{"formula": "fluorite-type PbF2", "xc": "PBE", "cell parameter a [Å]": 5.995, "ρ_calc [g/cm^3]": 7.560, "mean nearest-neighbour distance [Å]": 2.596, "shortest interatomic distance d_min [Å]": 2.596, "measured": "a = 5.93 Å (CaF2 type (C1), phase stable above 200 C), density 7.75 g/cm³ (cubic)"}
{"formula": "ordered Mg0.4Zn0.6O", "sg": "Cm", "case": "Au-for-Mg substitution (site 2 of 2), 25% Au", "xc": "r2SCAN", "cell parameter a [Å]": 10.73, "unit-cell parameter b [Å]": 3.232, "lattice parameter c [Å]": 8.034, "mean distance between the dopant and its 4 nearest neighbours [Å]": 2.275, "relative change in volume per atom [%]": 3.171}
{"formula": "ZrRe2", "sg": "P6_3/mmc", "xc": "PET-OMat-S (machine-learned potential)", "volume per atom [Å^3/atom]": 17.6}
{"formula": "(11-20) MgBeO2 surface", "sg": "P3m1", "case": "13.5 Å film", "xc": "LDA", "electron affinity [eV]": 2.07}
{"formula": "(010) Sn2GeSeTe2 surface", "sg": "P2_1/m", "case": "4.3 Å film", "xc": "PW91", "ionisation energy [eV]": 4.60}
{"formula": "BP", "sg": "P6_3/mmc", "case": "2D sheet, 2 layers", "xc": "r2SCAN", "ionisation energy [eV]": 5.38}
{"formula": "ZrGeSi4N8", "sg": "P1", "xc": "PBE", "ρ_calc [g/cm^3]": 4.205, "mean nearest-neighbour distance [Å]": 1.770, "cell parameter a [Å]": 5.804, "unit-cell parameter b [Å]": 5.843, "lattice parameter c [Å]": 5.857, "mean nearest-neighbour (NN) distance of germanium for a coordination number of 4 [Å]": 1.872}
{"formula": "(11-20) SnC surface", "sg": "P3m1", "case": "3.5 Å film", "xc": "LDA", "remark": "doubtful: it includes the strain energy of another functional's geometry", "E_surf [J/m^2]": 1.05}
{"formula": "Cd2SnSe3", "sg": "P-3m1", "case": "Li-for-Sn substitution, 1 in 4", "xc": "PBEsol", "DOS within ~0.4 eV of EF [states/eV per atom]": 0.159}
{"formula": "In", "sg": "Im-3m", "case": "(111) surface, 9.9 Å film", "xc": "r2SCAN+rVV10", "remark": "doubtful", "DOS within ~0.2 eV of EF [states/eV per atom]": 0.377}
{"formula": "TiSiC2", "sg": "P3m1", "xc": "HSE03", "computed bandgap energy [eV]": 1.54}
{"formula": "(11-20) CdHgSSe surface", "sg": "R3m", "case": "8.6 Å film", "xc": "HSE06", "computed bandgap energy [eV]": 1.82}
{"formula": "SnO2", "sg": "P3_221", "xc": "SCAN", "computed direct band gap [eV]": 2.210, "measured": "SnO2 (tetragonal, P42/mnm): band gap 3.6 eV"}
{"formula": "HfZr3O8", "sg": "I-42m", "xc": "PBE", "remark": "doubtful: it includes the strain energy of another functional's geometry", "mixing energy relative to HfO2 and ZrO2 in the P42/nmc structure [meV atom⁻¹]": 0.915}
{"formula": "1T-HfSe2", "sg": "P-3m1", "case": "2D sheet, 4 layers", "xc": "PBE+D3(BJ)", "mean nearest-neighbour distance [Å]": 2.672, "thickness between the outermost atoms [Å]": 21.42, "average layer-to-layer distance [Å]": 6.082}
{"formula": "YScGeSiO7", "sg": "P1", "xc": "PBE", "volume per atom [Å^3/atom]": 13.0}